Calculated properties

Co3 La2 Mn1 P4 (No. 115)
functional: LDA
density of states within about 0.2 eV of the Fermi level: 0.552 states/eV per atom

Cu2 Ni1 Sn1 (No. 123), -4.5% [110] uniaxial strain, lateral dimensions fixed
functional: rev-vdW-DF2
density of states within about 0.2 eV of the Fermi level: 0.408 states/eV per atom
mean Fermi velocity: 7.451 10⁵ m/s

NbPd2 (Immm)
functional: LDA
density of states within about 0.2 eV of the Fermi level: 0.627 states/eV per atom
mean Fermi velocity: 5.405 10⁵ m/s

Cr2NbWN4 (P3m1), -0.8% biaxial strain in the (0001) plane
functional: r2SCAN+rVV10
density of states within about 0.2 eV of the Fermi level: 0.377 states/eV per atom

AlB2-type HfB$_2$, ε_[1$\bar{1}$00] = +2%, uniaxial
functional: PBEsol
density of states within about 0.2 eV of the Fermi level: 0.108 states/eV per atom
energy relative to the unstrained cell: 6.515 meV/atom
uniaxial stress, positive in tension: 10.92 GPa

Zr2MnZn (P4/mmm), at 5 GPa
functional: HSE06
density of states within about 0.2 eV of the Fermi level: 0.602 states/eV per atom
mean Fermi velocity: 3.757 10⁵ m/s

SrCu6As2 (P4/mmm)
functional: HSE06
density of states within about 0.2 eV of the Fermi level: 0.171 states/eV per atom

CaTl2Bi2 (P63/mmc)
functional: LDA
density of states within about 0.2 eV of the Fermi level: 0.251 states/eV per atom

Al4 Co1 Cu2 (No. 12), ε$_{biax}$ = +1% in the (001) plane
functional: LDA
density of states within about 0.2 eV of the Fermi level: 0.518 states/eV per atom

Co4 Sc3 Ta1 (No. 123), ε$_{biax}$ = -1% in the (001) plane
functional: PBEsol
density of states within about 0.2 eV of the Fermi level: 0.828 states/eV per atom
energy relative to the unstrained cell: 2.576 meV/atom
mean in-plane stress, positive in tension: -2.096 GPa

θ-Al2Cu (I4/mcm), -1.5% uniaxial strain along [100]
functional: PBEsol
density of states within about 0.2 eV of the Fermi level: 0.343 states/eV per atom
energy relative to the unstrained cell: 1.585 meV/atom
uniaxial stress, positive in tension: -2.236 GPa

fluorite-type PbO$_2$
functional: r2SCAN+D3(BJ)
density of states within about 0.2 eV of the Fermi level: 0.246 states/eV per atom
mean Fermi velocity: 2.137 10⁵ m/s

MoRu5 (Cmmm)
functional: SOGGA
density of states within about 0.2 eV of the Fermi level: 1.072 states/eV per atom

W2B (I4/mcm), -1.5% uniaxial strain along [001]
functional: HSE06
density of states within about 0.2 eV of the Fermi level: 0.441 states/eV per atom
energy relative to the unstrained cell: 4.034 meV/atom
uniaxial stress, positive in tension: -7.243 GPa

CeRu2CP (Cmcm), +2.25% biaxial strain in the (001) plane, other dimensions held
functional: r²SCAN
density of states within about 0.2 eV of the Fermi level: 1.146 states/eV per atom
energy relative to the unstrained cell: 19.92 meV/atom
mean in-plane stress, positive in tension: 9.157 GPa

ScZr2Rh4Zn (R-3m), -3% biaxial strain in the (11-20) plane
functional: PBEsol
density of states within about 0.2 eV of the Fermi level: 0.578 states/eV per atom
energy relative to the unstrained cell: 24.50 meV/atom
mean in-plane stress, positive in tension: -8.637 GPa

HfV2C2 (Immm)
functional: r²SCAN
density of states within about 0.2 eV of the Fermi level: 0.336 states/eV per atom

Fe1 Ni3 Rh3 (No. 107), at the lattice parameters of FeCo$_3$Ni$_3$
functional: SCAN+rVV10
density of states within about 0.2 eV of the Fermi level: 1.037 states/eV per atom
spin polarisation near the Fermi level: -15.57 %
largest spin moment on one atom: 2.672 μB

Co6 Ge1 Ni1 (No. 187), +1.5% biaxial (0001) strain at constant perpendicular cell length
functional: LDA
density of states within about 0.2 eV of the Fermi level: 1.288 states/eV per atom
spin polarisation near the Fermi level: -66.40 %
largest spin moment on one atom: 1.372 μB

Mn (No. 194)
functional: r²SCAN
density of states within about 0.2 eV of the Fermi level: 1.148 states/eV per atom
mean Fermi velocity: 3.053 10⁵ m/s

Mn4 Ni1 Ta5 (No. 123)
functional: PBEsol+SOC
density of states within about 0.2 eV of the Fermi level: 0.641 states/eV per atom

Ni3 Pt4 W2 (No. 12), ε_[100] = +1.2%, uniaxial
functional: optB86b-vdW
density of states within about 0.2 eV of the Fermi level: 0.481 states/eV per atom

Pt4 Ru5 (No. 139)
functional: vdW-DF3-opt1
density of states within about 0.2 eV of the Fermi level: 0.898 states/eV per atom

Al1 Au5 Ni1 Ru1 (No. 25)
functional: SG4
density of states within about 0.2 eV of the Fermi level: 0.864 states/eV per atom